Crystal & Symmetry & System & Method & Remark & Result \\
\hline
MFM capacitor of tetragonal (P4mm) PbZr$_{0.5}$Ti$_{0.5}$O$_3$ (001) with its TiC(001) top and bottom electrodes shorted & - & 17 cation planes thick, ending in (Zr,Ti)O2, ordered alloy, rock-salt TiC strained to fit the film, abrupt single-domain model, at the interface that the polarization points away from & r2SCAN+rVV10 & not checked against measurements; the electrode is strained by up to 7.7% & number of contacts per unit area between film O and electrode Ti atoms 12.6 per nm²; min. contact length (film O to electrode Ti) 2.01 Å; average O(film)–Ti(electrode) contact distance 2.01 Å; number of contacts per unit area between film Zr and electrode C atoms 3.1 per nm²; min. contact length (film Zr to electrode C) 2.46 Å; average Zr(film)–C(electrode) contact distance 2.46 Å \\
reaction Ir(EtCp)(cod)* → Ir(cyclo[C(CHCH3)CHCHCHCH])(cod)* + H* on Ir(211) precovered with 7.7 CO per nm² & - & 1.82 nm² cell, cod: 1,5-cyclooctadiene & optB88-vdW//rev-vdW-DF2 & the same calculation in rev-vdW-DF2 missed its lab check on clean surfaces' barriers & forward barrier E$_a$,fwd, referenced to the adsorbed reactant 0.67 eV \\
amorphous HfO$_2$ with 6.7 OH groups/nm² & - & I atom (in I3Si; bonded to Si; one of 3 alike) of reacted SiI4 (split into I3Si (on O) and I (on Hf)), adsorbed at a surface density of 0.84 × 10¹⁴ per cm² & r2SCAN+rVV10 & one small patch, and a learned potential made the glass; other products may be lower & I-Si bond distance 2.45 Å; vertical distance above the highest heavy atom of the adsorbate-free surface 0.1 Å \\
zinc(II) oxide & P6$_3$mc, no. 186 & Cu interstitial at the a+c mixed threading dislocation core, b = 1/3⟨11-23⟩, line direction [0001], slip plane (1-100), lowest-energy core found, one defect every 10.4 Å along the line & DFT-r2SCAN & this method missed its lab check in Si; may not be converged with the cell's size & E$_b$ to the dislocation (q = +1, E$_b$ > 0 attractive) 1.69 eV \\